Calculated properties

* amorphous-phase InGaZnO<sub>4</sub>, Zn atom (bonded to 4 O; 3.69 Å from the defect) at an O vacancy (charge +2; the missing O was bonded to 1 Ga and 2 Zn; nearest metals Zn at 1.9 Å, Ga at 2.1 Å, Zn at 2.6 Å, Zn at 2.8 Å and Zn at 3.3 Å): HSE06 on r2SCAN geometries (remark: such values missed their lab check; a learned potential made the glass) nuclear quadrupole coupling constant C_Q of ⁶⁷Zn 36.8 MHz
* the reaction OH* → H* + O* on Mo(110) precovered with 8.0 O per nm², 1.12 nm² cell: rev-vdW-DF2 (remark: not checked against measurements) ΔE<sub>r</sub> (each adsorbed species calculated separately) -0.62 eV
* wurtzite AlN containing 4.17 at.% indium relative to total cations, cell relaxed to zero stress, single Al<sub>46</sub>In<sub>2</sub>N<sub>48</sub> SQS, lowest-energy polarization inversion path found with no imposed uniformity, 48 f.u.: HSE06 on r2SCAN+rVV10 geometries (remark: not checked against measurements) energy barrier to polarisation reversal, ΔE<sub>b</sub> 86.5 meV per formula unit
* decomposition of adsorbed Ti(NH<sub>3</sub>)F<sub>3</sub> to adsorbed TiF<sub>3</sub> and adsorbed NH<sub>3</sub> on N/Ti-terminated TiN(100): optB88-vdW//rev-vdW-DF2 (remark: the same calculation in rev-vdW-DF2 missed its lab check) energy barrier for the surface reaction from the adsorbed initial state 0.86 eV
* CoSi2 in Fm-3m, fluorite-type structure, under a constant hydrostatic tension of 2 GPa, in tension along [100], other stresses relaxed, stress and strain counted from the hydrostatic state: r²SCAN (remark: run without spin, though a magnetic state lies lower at the highest stress; past the first instability in r2SCAN) ρv² of the slowest elastic wave at 15% elongation 12.5 GPa, ρv² of the slowest elastic wave at 17.5% elongation 8.4 GPa, ρv² of the slowest elastic wave at 20% elongation 10.1 GPa, ρv² of the slowest elastic wave at 30% elongation 53.5 GPa, ρv² of the slowest elastic wave at 47.5% elongation 10.5 GPa
* dried a-SiO<sub>2</sub> with strained, exposed Si sites and 1.4 free OH/nm², B2H6 adsorbed, slab cell with a surface area of 1.45 nm²: r2SCAN+rVV10 (remark: one patch of a glass that a learned potential made; the slab has a lower form) smallest adsorbate–substrate H–H separation 2.00 angstrom, net Bader charge of the adsorbed molecule 0.01 e
* 3C-SiC in F-43m, La at the Si position, charge state q = 0, spin S = 1/2, defect density 1×10²⁰ cm⁻³: r2SCAN + T-matrix and Boltzmann transport (remark: this method missed its lab check; leaves out scattering by the defect's spin or reorientation; may not be converged in the phonon mesh) phonon thermal conductivity degradation (T = 300 K) 70 %, 1/κ<sub>defective</sub> − 1/κ<sub>pristine</sub> at 300 K 4.5 m K/kW
* 1H-WSe<sub>2</sub> monolayer, free-standing, with one top-side Se point vacancy and one Pd atom: r2SCAN+rVV10 (remark: this method missed its lab check) binding energy at the most stable site, relative to the free atom (positive = bound) 4.67 eV, E<sub>TS</sub> (through-sheet penetration, free atom = 0) 0.59 eV, formation energy at the most stable site, referenced to bulk Pd -0.23 eV, transition-state energy for passing through the sheet, relative to bulk Pd 5.03 eV, ΔE<sub>min</sub> (ref. adatom on pristine sheet) -2.41 eV, energy at the through-sheet saddle point with respect to an adatom on the defect-free sheet 2.85 eV
* diamond cubic Si, substitutional Fe dopant, charge -1, spin 5/2, about Td symmetry, nucleus: Si with 4 Si at 2.34 to 2.36 Å, 3.86 Å from the atom with the most spin, mean of 12 alike: PBEsol on HSE06 geometries (remark: not a gapped ground state in this method; the isotropic part lacks core polarization) A<sub>iso</sub>(²⁹Si) -4.80 MHz, A<sub>dip</sub>(²⁹Si) (A∥ = A<sub>iso</sub> + 2A_dip) -0.81 MHz
* monoclinic ZrO2 in P21/c, vacancy of O, on the O site with 4 Zr neighbours at a mean 2.21 Å, net spin 0 μB at charge 0 and 1 μB at charge -1: HISS (remark: such values missed their lab check) E<sub>opt</sub> (vertical), electron photoionization to the conduction band from charge -1 1.18 eV
* one Mo atom on free-standing monolayer 1H-MoS2 with two S vacancies, one in each face and as close as they can be, at 4% biaxial tension, at its deepest site: r2SCAN+rVV10 atom-to-midplane distance of the sheet 1.31 angstrom, net atomic charge of Mo from Bader analysis 0.34 e, Hirshfeld atomic spin moment, Mo 0.00 μB, net spin magnetization 0 μB, nearest-neighbour Mo-Mo distance 2.40 angstrom, minimum Mo–S separation 2.67 angstrom
* non-crystalline In–Ga–Zn oxide with [In]:[Ga]:[Zn] = 4:2:3, O atom (bonded to 4 In; 3.00 Å from the defect) at interstitial H (charge +1; as a hydroxyl; nearest metals In at 2.7 Å, Ga at 2.7 Å, In at 2.8 Å, In at 2.8 Å and Ga at 3.2 Å): r²SCAN (remark: such values missed their lab check; a learned potential made the glass) C_Q(¹⁷O) 1.90 MHz, asymmetry parameter of the nuclear quadrupole interaction 0.65
* diffusion of the interstitial H along the Σ5 (210)[001] symmetric tilt grain boundary in L12 Al3Sc: r²SCAN (remark: not checked against measurements) defect formation energy at the boundary minus that of the same defect in bulk Al<sub>3</sub>Sc -0.47 eV
* vitreous HfSiO<sub>4</sub>, reaction Hf-O + HCl → Hf-Cl + H-O of one molecule with one Hf-O bond, at one 1.99 Å bond picked for a low transition state, with the attacked Hf bonded to 5 O, and the leaving O to 1 Si and 1 Hf at an angle of 109° to the bond, in the product: r2SCAN+rVV10 (remark: a learned potential made the glass; other bonds change too; the attacked bond doesn't fully break) Bader charge on Hf at the site of attack 2.59 e, partial charge (Bader) on the leaving O -1.48 e, partial charge (Bader) on the molecule's Cl -0.69 e, Bader charge q(H) of the transferred atom 0.70 e
* organosilicate glass (SiCOH) with one methyl group to each Si (modelled as Si22C22O33H66), one HF molecule: PBE0-D3(BJ) on r2SCAN+rVV10 geometries (remark: not checked against measurements; the glass is a bond-switching model) ΔE<sub>sol</sub> (free gas → lowest-energy site, negative if exothermic, median over 5 cells) -0.48 eV
* clean Ge(001) 2×1, reaction Ga (second layer) + Ge (top layer) → Ga (top layer) + Ge (second layer) (direct exchange between the top two layers; the two bonded atoms swap places directly, with no adatom or vacancy to help), lateral cell area of 2.56 nm²: transition-state theory on rev-vdW-DF2//r2SCAN+rVV10 (remark: not checked against measurements) log10(k/s⁻¹) at 300 °C 6.7, log10(k/s⁻¹) at 400 °C 7.7, log10(k/s⁻¹) at 500 °C 8.5
* alpha-Al<sub>2</sub>O<sub>3</sub> in R-3c, N at the O position, most stable configuration of each charge state: HSE06 (remark: the spin is unsure; the supercell may bias an open shell's anisotropy; not checked against measurements) thermodynamic transition level ε(+1/0) relative to the valence band maximum at a hydrostatic volumetric strain of -1.5% 1.242 eV, thermodynamic transition level ε(+1/0) relative to the valence band maximum at a hydrostatic volumetric strain of +1.5% 1.308 eV, defect level E(+1/0) − E<sub>v</sub>, (001) biaxial strain of -2% 1.036 eV, defect level E(+1/0) − E<sub>v</sub>, (001) biaxial strain of +2% 1.304 eV, thermodynamic transition level (+1/0) relative to the valence band maximum, uniaxial stress along [100] giving -1% strain, energetically preferred orientation 1.242 eV, thermodynamic transition level (+1/0) relative to the valence band maximum, uniaxial stress along [100] giving +1% strain, energetically preferred orientation 1.279 eV
* isolated In adatom on single-layer MoS<sub>2</sub>: transition-state theory on HSE06//r2SCAN+rVV10 with r2SCAN+rVV10's prefactor (remark: the same calculation in r2SCAN+rVV10 missed its lab check on barriers) single-path hopping rate in the most favourable direction at 25 °C 1.3e+10 s⁻¹, single-path hopping rate in the most favourable direction at 100 °C 3.5e+10 s⁻¹
* VO<sub>3</sub> in C2/m: optB88-vdW//rev-vdW-DF2 (remark: not checked against measurements; has imaginary modes; open d shells are described poorly without a U) harmonic formation enthalpy at 298 K relative to solid V and gaseous O<sub>2</sub> at 1 bar -2.128 eV atom⁻¹
* Al in Fm-3m, O migration by the interstitial mechanism: r²SCAN (remark: this method missed its lab check on diffusivities) migration energy for three-dimensional diffusion excluding zero-point energy 1.27 eV, activation barrier for 3D migration including zero-point vibrational energy 1.24 eV
* GaN(0001) with three F for every four top Ga atoms and adsorbed HCl, associative (non-dissociative) adsorption at 0.95 nm⁻²: ωB97M-V//r2SCAN+rVV10 (remark: not checked against measurements; the slab has an unscreened polarization field; at best metastable, as a reacted form is lower in r2SCAN+rVV10) electronic adsorption energy ΔE<sub>ads</sub>, exothermic negative -0.17 eV
* Sr<sub>3</sub>Hf<sub>2</sub>O<sub>7</sub> member of the Ruddlesden-Popper homologous series, Cmc21, zero stress, ideal RP cell axes, a ≤ b: PBEsol lattice parameter a 4.080 angstrom, unit-cell dimension b 4.080 angstrom, lattice constant c 20.754 angstrom, volume per formula unit 172.76 Å³
* amorphous-phase Ga<sub>2</sub>O<sub>3</sub>, O atom (neighbours Ga at 1.90 Å (which has 4 O), Ga at 1.92 Å (4 O), Ga at 1.97 Å (5 O); 2.55 Å from the defect) at an O vacancy (charge +1; the missing O was bonded to 3 Ga; nearest metals Ga at 1.7 Å, Ga at 1.9 Å, Ga at 2.1 Å, Ga at 3.0 Å and Ga at 3.5 Å): LAK on r2SCAN geometries (remark: a learned potential made the glass; this form is never the stable one in HSE06) spin-up minus spin-down s-electron count in the atomic PAW sphere 0.010 electrons, p-projected spin density integrated over the atomic PAW sphere 0.045 electrons
* BaMg<sub>2</sub>Ge<sub>2</sub> in I4/mmm, crystal structure from r2SCAN: PBEsol average carrier speed at the Fermi level 5.05 ×10⁵ m/s